{"compound": "Sc in bcc Mo (at the Σ13 (431)[-111] STGB)", "system": "solute in place of Mo, solute density per area 0.99 nm⁻²", "method": "r2SCAN meta-GGA", "nearest-neighbour Sc–Mo spacing (minimum) [Å]": 2.80, "QTAIM (Bader) atomic charge of the Sc solute [e]": 1.45, "segregation-induced normal expansion of the grain boundary, relative to the undecorated boundary [Å]": 0.02}